First-principles data

Formula, Symmetry, Case, Theory, Result
NbIr, P21/m, "(001) surface, 9.8 Å film", DFT (PBEsol), DOS near EF (about ±0.2 eV) 0.806 states/eV per atom
GdP, -, "(001) film, about 8 Å thick", r2SCAN meta-GGA, DOS near EF (about ±0.2 eV) 0.055 states/eV per atom; degree of spin polarisation around EF 70.43 %; largest single-site spin moment (m_max) 6.792 Bohr magnetons
HfNb₂Ge, -, "(001) thin film, thickness ≈ 8 Å, indices referred to the ordered cell, V substituted for the outermost Nb", vdW-DF-C09, DOS near EF (about ±0.2 eV) 1.025 states/eV per atom
(100)-oriented tetragonal CoNi₂Zn surface, I4/mmm, 3.5 Å thick, PBEsol+SOC, DOS near EF (about ±0.2 eV) 1.459 states/eV per atom; largest single-site spin moment (m_max) 1.765 Bohr magnetons; largest orbital moment magnitude on any atom 0.087 Bohr magnetons